Computed values

With r²SCAN, we obtain for β-strontium carbodiimide an incompressibility of 62 GPa.